[HSE06 hybrid DFT] silicon, substitutional Au impurity complexed with interstitial Cr, charge +1, spin 1, about C3v symmetry, nucleus: Si with 3 Si at 2.35 to 2.40 Å, 1 Au at 2.49 Å and 1 Cr at 2.72 Å, 2.72 Å from the atom with the most spin, mean of 3 alike (remark: may be spin-contaminated; the isotropic part lacks core polarization): principal ²⁹Si hyperfine value (smallest in size) = 44.9 MHz, principal ²⁹Si hyperfine value (middle in size) = 47.0 MHz, principal ²⁹Si hyperfine value (largest in size) = 83.9 MHz
[HSE06 hybrid DFT] β-Si3N4 (P63/m), Hf on Si's site next to Hf on Si's site, charge -1, spin 1/2, about C1 symmetry, nucleus: Si with 4 N at 1.66 to 1.74 Å, 3.06 Å from the atom with the most spin (remark: the isotropic part lacks core polarization): principal ²⁹Si hyperfine value (smallest in size) = -42.7 MHz, principal ²⁹Si hyperfine value (middle in size) = -42.8 MHz, principal ²⁹Si hyperfine value (largest in size) = -49.7 MHz
[HSE06 hybrid DFT] 4H-SiC (P63mc), F on C's site next to vanadium (V, which isn't a vacancy) on Si's site, 4H polytype, charge +1, spin 3/2, on the hexagonal site of C and the quasi-cubic site of Si, about C1 symmetry, nucleus: Si with 4 C at 1.86 to 1.89 Å, 3.12 Å from the atom with the most spin (remark: this charge is never the stable one; a state with opposed spins is lower; the ground state is unsure; the isotropic part lacks core polarization): principal ²⁹Si hyperfine value (smallest in size) = -11.5 MHz, principal ²⁹Si hyperfine value (middle in size) = -11.5 MHz, principal ²⁹Si hyperfine value (largest in size) = -13.3 MHz